bare m-ZrO$_{2}$($\bar{1}$11) surface, Br atom (bonded to H, and to Zr of the surface) of intact adsorbed HBr, at a coverage of 0.75/nm² by HSE06 ΔSCF on r2SCAN+rVV10 geometries (remark: its lab check passed, but had no case like this; at best metastable, as a reacted form is lower) -> Br 3d5/2 BE (vs. E$_{vac}$ of the adsorbate-free surface, one-point calibration to experiment) 76.80 eV